formula, space group, case, theory, remark, result, experimental value
PdPtTe₂, P3̄m1, -, GGA-PBEsol, -, density of states within about 0.2 eV of the Fermi level 0.530 states/eV per atom, -
SiC, P6₃/mmc, -, GGA-PBEsol, -, density of states within about 0.2 eV of the Fermi level 0.121 states/eV per atom; energy relative to the R3m structure 707.5 meV/atom, -
WRu3, P2/m, on the lattice of WMo3, GGA-PBE, -, density of states within about 0.2 eV of the Fermi level 0.969 states/eV per atom; mean Fermi velocity 3.291 10⁵ m/s, -
FeAlNP, P3m1, with the lattice vectors of FeAlNAs, PW91, -, density of states within about 0.2 eV of the Fermi level 0.777 states/eV per atom; mean Fermi velocity 2.488 10⁵ m/s; spin polarisation near the Fermi level -42.73 %; largest spin moment on one atom 3.244 μB, -
YIn₃, Pm3̄m, at 10 gigapascals, GGA-PBE, -, density of states within about 0.2 eV of the Fermi level 0.440 states/eV per atom, -
TaNbCN, Cm, -, GGA-PBE, -, density of states within about 0.2 eV of the Fermi level 0.526 states/eV per atom; mean Fermi velocity 3.342 10⁵ m/s, -
KBiRu₂O₆, P4/mmm, -, r2SCAN+rVV10, -, density of states within about 0.2 eV of the Fermi level 0.441 states/eV per atom, -
Li₂TlPb, Fm3̄m, with the lattice vectors of Li₂CdPb, GGA-PBE, doubtful, density of states within about 0.2 eV of the Fermi level 0.413 states/eV per atom; mean Fermi velocity 10.80 10⁵ m/s, -
CuCl₂, P4/mmm, -, PBE+D3, -, density of states within about 0.2 eV of the Fermi level 0.563 states/eV per atom; mean Fermi velocity 4.283 10⁵ m/s, -
NiFe, P-6m2, -, r²SCAN, -, density of states within about 0.2 eV of the Fermi level 0.690 states/eV per atom; mean Fermi velocity 3.899 10⁵ m/s; spin polarisation near the Fermi level -62.26 %; largest spin moment on one atom 2.719 μB, "Fe0.5Ni0.5 (alloy, Fm-3m): ordered moment 2.54 μB (single crystal, for Fe, 300 K, disordered, neutron scattering)"
Zr3Mo3GaSn, R3, -, GGA-PBEsol, -, density of states within about 0.2 eV of the Fermi level 1.119 states/eV per atom, -
Bi2Pd, I4/mmm, -, PBE+D3(BJ), -, density of states within about 0.2 eV of the Fermi level 0.417 states/eV per atom; mean Fermi velocity 8.800 10⁵ m/s; energy relative to the C2/m structure 14.05 meV/atom, -
RbC8, P6/mmm, -, PBE+D3, -, density of states within about 0.2 eV of the Fermi level 0.237 states/eV per atom; shear modulus (Hill average) 67.27 GPa; Young's modulus (Hill average) 162.6 GPa; elastic constant C11 585.8 GPa; elastic constant C12 77.17 GPa; elastic constant C13 13.33 GPa, -
BaNiS₂, P4/nmm, [110] axis strained uniaxially by +1%, MS2, -, density of states within about 0.2 eV of the Fermi level 0.326 states/eV per atom, -
MoVSeTe₃, P3m1, -, DFT-LDA, doubtful, density of states within about 0.2 eV of the Fermi level 0.442 states/eV per atom; spin polarisation near the Fermi level -5.33 %, -
OsBC, P6̄m2, -, GGA-PBEsol, -, density of states within about 0.2 eV of the Fermi level 0.642 states/eV per atom; mean Fermi velocity 5.460 10⁵ m/s, -